Ti2Ta4C3S3 [#15]
functional: r2SCAN meta-GGA
mean Bader basin volume (Ti): 8.9 Å³
mean Bader basin volume (Ta): 12.1 Å³
mean Bader basin volume (C): 12.0 Å³
mean Bader basin volume (S): 19.0 Å³

Ba2IrPdAl4 [Amm2]
functional: r2SCAN meta-GGA
mean Bader basin volume (Ba): 29.2 Å³
mean Bader basin volume (Ir): 41.0 Å³
mean Bader basin volume (Pd): 33.9 Å³
mean Bader basin volume (Al): 15.4 Å³

Ba2CuHfS5 [Cmc21]
functional: r²SCAN+rVV10
mean Bader basin volume (Ba): 25.1 Å³
mean Bader basin volume (Cu): 13.5 Å³
mean Bader basin volume (Hf): 12.6 Å³
mean Bader basin volume (S): 28.2 Å³

Sc6MgSb2 [P-62m]
functional: r2SCAN meta-GGA
mean Bader basin volume (Sc): 16.8 Å³
mean Bader basin volume (Mg): 32.8 Å³
mean Bader basin volume (Sb): 39.7 Å³

Nb2O3F3 [#166]
functional: r2SCAN meta-GGA
mean Bader basin volume (Nb): 9.8 Å³
mean Bader basin volume (O): 16.6 Å³
mean Bader basin volume (F): 15.5 Å³

Pd9ZnBi2 [#123]
functional: r2SCAN meta-GGA
mean Bader basin volume (Pd): 16.4 Å³
mean Bader basin volume (Zn): 11.7 Å³
mean Bader basin volume (Bi): 18.4 Å³

AgClO4·H2O [#61]
functional: r²SCAN+rVV10
mean Bader basin volume (Ag): 18.9 Å³
mean Bader basin volume (H): 1.8 Å³
mean Bader basin volume (Cl): 5.4 Å³
mean Bader basin volume (O): 14.5 Å³

Sr2BiF8 [#71]
functional: r2SCAN meta-GGA
mean Bader basin volume (Sr): 16.2 Å³
mean Bader basin volume (Bi): 13.8 Å³
mean Bader basin volume (F): 13.4 Å³

ScPdGa [#194]
functional: r2SCAN meta-GGA
mean Bader basin volume (Sc): 11.1 Å³
mean Bader basin volume (Pd): 22.8 Å³
mean Bader basin volume (Ga): 17.4 Å³

CuCo2Fe3(PO4)6 [#1]
functional: r²SCAN+U
mean Bader basin volume (Cu): 7.7 Å³
mean Bader basin volume (Co): 9.1 Å³
mean Bader basin volume (Fe): 7.4 Å³
mean Bader basin volume (P): 2.8 Å³
mean Bader basin volume (O): 14.8 Å³

MgCdMnTe3 [#156]
functional: r²SCAN+rVV10
mean Bader basin volume (Mg): 7.6 Å³
mean Bader basin volume (Cd): 24.1 Å³
mean Bader basin volume (Mn): 17.6 Å³
mean Bader basin volume (Te): 49.5 Å³

Cs3La2AcSe6 [#12]
functional: r²SCAN+rVV10
mean Bader basin volume (Cs): 39.6 Å³
mean Bader basin volume (La): 22.7 Å³
mean Bader basin volume (Ac): 26.2 Å³
mean Bader basin volume (Se): 41.4 Å³

CoPt3 [Pm-3m]
functional: r2SCAN meta-GGA
mean Bader basin volume (Co): 9.7 Å³
mean Bader basin volume (Pt): 16.1 Å³

Y3Mn2Co7 [#166]
functional: r2SCAN meta-GGA
mean Bader basin volume (Y): 14.7 Å³
mean Bader basin volume (Mn): 13.8 Å³
mean Bader basin volume (Co): 15.8 Å³

hexagonal perovskite barium vanadium sulfide
functional: r2SCAN meta-GGA
mean Bader basin volume (Ba): 26.1 Å³
mean Bader basin volume (V): 8.8 Å³
mean Bader basin volume (S): 25.8 Å³

PbMnPtO6 [P-31c]
functional: r2SCAN meta-GGA
mean Bader basin volume (Pb): 14.6 Å³
mean Bader basin volume (Mn): 6.6 Å³
mean Bader basin volume (Pt): 12.1 Å³
mean Bader basin volume (O): 11.6 Å³